Calculations on ordered Hf0.25Ti0.25Zr0.5SiO4 in C2, #5 with r2SCAN yield a formation energy referenced to the I-4 phases of HfZrSi2O8 and TiZrSi2O8 of 3.475 meV/atom.